PBE+D3(BJ) predicts that MgZnTe2 [P-4m2] (+1.6% biaxial strain parallel to (110)) has a mean electron mass of 0.12 m_e.
GGA-PBEsol predicts that L10 NiCu [P4/mmm] has a resistivity times mean free path, ρλ (along c) of 8.614 10⁻¹⁶ Ω m².
LDA gives GaAlO3 [R32] (using the InAlO3 cell parameters) a lowest optical phonon at the zone centre (negative if imaginary) of 134.5 cm⁻¹, a mean electronic relative permittivity of 4.148, a long-wavelength refractive index (mean over directions) of 2.037 and a birefringence (extraordinary less ordinary index) of -0.050.
r2SCAN+rVV10 predicts that AuAg3Sn4 [P2/m] (remark: doubtful: it includes the strain energy of another functional's geometry) has an energy of formation of 0.00 eV/atom.
GGA-PBEsol predicts that CoCu2 [P-3m1] has a net moment of 0.47 μB/atom.
GGA-PBE gives Mg3MnTe4 [P-4m2] (+1.5% biaxial strain parallel to (001)) a calculated band gap of 1.71 eV.
PET-OMat-S (machine-learned potential) predicts that CoAu2CdZn4 [R-3m] has an energy of formation of -0.06 eV/atom.
GGA-PBEsol predicts that Sc2Al2C2Si [R3m] has a volume of 16.0 Å³/atom.
r²SCAN gives Pb2HfTiO6 [I4/m] (remark: doubtful) a mean electron mass of 0.92 m_e.
PW91 gives HfTaN2 [P-6m2] a density of states within about 0.2 eV of the Fermi level of 0.332 states/eV per atom.
r²SCAN gives TiMoCo3Al3 [R-3m] a density of 6.193 g/cm³, a mean distance to the nearest neighbour of 2.613 Å, a lattice constant a of 5.462 Å, a lattice constant c of 12.50 Å and a mean distance from the Mo site to its 12 nearest neighbours of 2.672 Å.
MACE-MPA-0+D3(BJ) (machine-learned potential) gives Sn3S4Se2 [P3m1] (+2.4% biaxial strain in the (0001) plane) an energy relative to the unstrained cell of 11.87 meV/atom and a mean in-plane stress, positive in tension of 3.172 GPa.